First-principles data

With r2SCAN meta-GGA, we obtain for L12 lanthanum tristannide (Pm-3m) (non-spin-polarized) a crystal density of 7.43 g/cc, a cohesive energy (E_coh) of 3.99 eV atom⁻¹ and a total DOS at the Fermi energy of 0.705 per eV per atom.
With r2SCAN meta-GGA, we obtain for Eu3H (P63/mcm) a crystal density of 6.33 g/cc, an energy relative to competing phases of -8 meV atom⁻¹, a cohesive energy (E_coh) of 2.53 eV atom⁻¹ and a total DOS at the Fermi energy of 0.64 per eV per atom.
With r2SCAN meta-GGA, we obtain for TiF (titanium(I) fluoride) (Fm-3m) a crystal density of 4.26 g/cc, a cohesive energy (E_coh) of 4.28 eV atom⁻¹ and a total DOS at the Fermi energy of 0.656 per eV per atom.
With r2SCAN meta-GGA, we obtain for Sc3Ti2N4 (C2/m) a crystal density of 4.45 g/cc, an energy relative to competing phases of 40 meV atom⁻¹, a cohesive energy (E_coh) of 6.40 eV atom⁻¹ and a total DOS at the Fermi energy of 0.33 per eV per atom.
With revTPSS, we obtain for Rh7B3 (P63mc) a crystal density of 10.96 g/cc and a total DOS at the Fermi energy of 1.02 per eV per atom. Experiment gives Rh7B3 (P63mc) a density of 10.823 g/cm³ (X-ray).
Calculations on AuSbTe (C2/c) with r²SCAN+rVV10 yield a crystal density of 9.09 g/cc, an energy relative to competing phases of -37 meV atom⁻¹ and a cohesive energy (E_coh) of 3.16 eV atom⁻¹.
Calculations on Cu3FeSi8P12 (P1) with r2SCAN meta-GGA yield a crystal density of 3.26 g/cc, an energy relative to competing phases of 34 meV atom⁻¹ and a cohesive energy (E_coh) of 4.18 eV atom⁻¹.
With r²SCAN+rVV10, we obtain for Hg4AuI2 (I4/mmm) a crystal density of 9.01 g/cc, an energy relative to competing phases of 39 meV atom⁻¹, a cohesive energy (E_coh) of 1.52 eV atom⁻¹ and a total DOS at the Fermi energy of 0.11 per eV per atom.
With r2SCAN meta-GGA, we obtain for ZrAs (Fm-3m) a crystal density of 6.78 g/cc, an energy relative to competing phases of 65 meV atom⁻¹, a cohesive energy (E_coh) of 5.55 eV atom⁻¹ and a total DOS at the Fermi energy of 0.50 per eV per atom.
With r²SCAN+U+rVV10, we obtain for chalcophanite (ZnMn3O7·3H2O) a crystal density of 3.94 g/cc and an energy relative to competing phases of -2 meV atom⁻¹. Measurements on ZnMn3O7·3H2O (R-3) find a density of 4 g/cm³ (chalcophanite).
With r²SCAN+rVV10, we obtain for Rb6AlSb3 (P21/m) a crystal density of 3.79 g/cc, an energy relative to competing phases of -37 meV atom⁻¹ and a cohesive energy (E_coh) of 2.28 eV atom⁻¹.
Calculations on hcp elemental cadmium (P63/mmc) (non-spin-polarized) with r2SCAN meta-GGA yield a crystal density of 8.51 g/cc, a cohesive energy (E_coh) of 1.08 eV atom⁻¹ and a total DOS at the Fermi energy of 0.22 per eV per atom. In experiments on Cd (P63/mmc), the cohesive energy is 1.16 eV per atom (sublimation energy). In experiments on Cd (hcp, P63/mmc), the density is 8650 kg/m³ (293 K).
Calculations on MgZr3N4 (I4/mmm) with r2SCAN meta-GGA yield a crystal density of 6.30 g/cc, an energy relative to competing phases of 14 meV atom⁻¹, a cohesive energy (E_coh) of 6.54 eV atom⁻¹ and a total DOS at the Fermi energy of 0.22 per eV per atom.
Calculations on ThOSe (thorium oxide selenide) (P4/nmm) with optB86b-vdW yield a crystal density of 9.51 g/cc and an energy relative to competing phases of -106 meV atom⁻¹. Experimentally, it has a density of 9.49 g/cm³ (PbFCl type, X-ray density, X-ray diffraction).
With r2SCAN meta-GGA, we obtain for PbAl2O4 (lead aluminate) (Ama2) a crystal density of 5.42 g/cc, an energy relative to competing phases of 5 meV atom⁻¹ and a cohesive energy (E_coh) of 5.76 eV atom⁻¹. In the lab, PbAl2O4 (P21) shows a density of 5640 kg/m³.
With r2SCAN meta-GGA, we obtain for Cd2RuDy2 (I4/mmm) a crystal density of 9.65 g/cc, an energy relative to competing phases of 10 meV atom⁻¹ and a total DOS at the Fermi energy of 0.43 per eV per atom.
Calculations on Bi8Y7Ca8SbSe32 (C2/m) with HSEsol yield a crystal density of 5.58 g/cc and an energy relative to competing phases of 31 meV atom⁻¹.
With r²SCAN+rVV10, we obtain for ScSbO4 (Cmmm) a crystal density of 5.41 g/cc, an energy relative to competing phases of -79 meV atom⁻¹ and a cohesive energy (E_coh) of 5.66 eV atom⁻¹.
Calculations on hexagonal neodymium sesquioxide with r2SCAN meta-GGA yield a crystal density of 7.23 g/cc and an energy relative to competing phases of 6 meV atom⁻¹. In the lab, it shows a density of 7.24 g/cm³ (hexagonal, 298 K).
Calculations on LiGeAsTe (Pca21) with r2SCAN meta-GGA yield a crystal density of 4.43 g/cc, an energy relative to competing phases of 57 meV atom⁻¹ and a cohesive energy (E_coh) of 3.08 eV atom⁻¹.
Calculations on LaBiTe (P4/nmm) with r2SCAN meta-GGA yield a crystal density of 7.96 g/cc, an energy relative to competing phases of -78 meV atom⁻¹, a cohesive energy (E_coh) of 4.25 eV atom⁻¹ and a total DOS at the Fermi energy of 0.11 per eV per atom.
With r2SCAN meta-GGA, we obtain for PtTcHf2 (Fm-3m) a crystal density of 15.36 g/cc, a cohesive energy (E_coh) of 6.99 eV atom⁻¹ and a total DOS at the Fermi energy of 0.759 per eV per atom.
Calculations on K2Zn2Se3 (C2/c) with r²SCAN+rVV10 yield a crystal density of 4.03 g/cc, an energy relative to competing phases of 21 meV atom⁻¹ and a cohesive energy (E_coh) of 2.99 eV atom⁻¹.
Calculations on OsCoV (P63/mmc) with r2SCAN meta-GGA yield a crystal density of 13.49 g/cc, an energy relative to competing phases of 54 meV atom⁻¹, a cohesive energy (E_coh) of 6.01 eV atom⁻¹ and a total DOS at the Fermi energy of 0.50 per eV per atom.
Calculations on Sc4La4BO10 (C2/m) with r2SCAN meta-GGA yield a crystal density of 5.55 g/cc and a cohesive energy (E_coh) of 6.73 eV atom⁻¹.
Calculations on CdZr2N (P63/mmc) with r2SCAN meta-GGA yield a crystal density of 7.31 g/cc, an energy relative to competing phases of -2 meV atom⁻¹, a cohesive energy (E_coh) of 5.39 eV atom⁻¹ and a total DOS at the Fermi energy of 0.37 per eV per atom.
With r2SCAN meta-GGA, we obtain for ScSi2 (scandium disilicide) (Cmcm) a crystal density of 3.33 g/cc, a cohesive energy (E_coh) of 4.96 eV atom⁻¹ and a total DOS at the Fermi energy of 0.346 per eV per atom.
With r2SCAN meta-GGA, we obtain for SrPdGe3 (I4mm) a crystal density of 6.62 g/cc, an energy relative to competing phases of -15 meV atom⁻¹, a cohesive energy (E_coh) of 4.07 eV atom⁻¹ and a total DOS at the Fermi energy of 0.34 per eV per atom.
Calculations on Cu4Hg8Ga3TaS16 (I-4) with r2SCAN meta-GGA yield a crystal density of 6.42 g/cc, an energy relative to competing phases of 86 meV atom⁻¹, a cohesive energy (E_coh) of 3.02 eV atom⁻¹ and a total DOS at the Fermi energy of 0.17 per eV per atom.
Calculations on AlSmCaO4 (I4mm) with HSE06 hybrid DFT yield a crystal density of 5.83 g/cc and an energy relative to competing phases of 6 meV atom⁻¹.
With r²SCAN+U, we obtain for Cr8Sc7MgTe8O48 (P-1) a crystal density of 5.26 g/cc, an energy relative to competing phases of 28 meV atom⁻¹ and a total DOS at the Fermi energy of 0.20 per eV per atom.
Calculations on Hf5BSb3 (P63/mcm) with r2SCAN meta-GGA yield a crystal density of 12.09 g/cc, an energy relative to competing phases of -10 meV atom⁻¹, a cohesive energy (E_coh) of 5.75 eV atom⁻¹ and a total DOS at the Fermi energy of 0.29 per eV per atom.